DFT results

[RPBE] GaAgCa2 [Amm2], (001)-oriented surface: N adsorption energy (RPBE) = -0.72 eV
[DFT (r2SCAN)] Fe2VSi [Fm-3m]: largest site-resolved magnetic moment = 1.45 Bohr magnetons, volume magnetization μ0M = 0.00 T, magnitude of the spin polarisation of the Fermi-level density of states = 0.0 %
[r²SCAN] zinc-doped GaSb with a dopant concentration of 10^19.51 cm⁻³, annealed at 400 °C after growth at 400 °C, an anion share of 0.73 and a hydrogen partial pressure of 10^−1 bar (remark: an upper limit): log₁₀ of the concentration of compensating charges in cm⁻³ = 12
[DFT-PBE] AuTh2 [I4/mcm], (110)-oriented surface: surface energy = 1.3 J m-2
[DFT (r2SCAN)] Ag3Cd2 [P-3m1]: formation energy from the elements = 0.0 eV per atom
[DFT (r2SCAN)] AlGaCu6 [P-6m2]: formation energy from the elements = -0.1 eV per atom
[DFT (r2SCAN)] W3Lu2O12 [R-3c]: net magnetic moment μ = 0.0 Bohr magnetons per atom
[DFT (r2SCAN)] Au2PdSm [Pmn2_1]: volume = 20 Å³/atom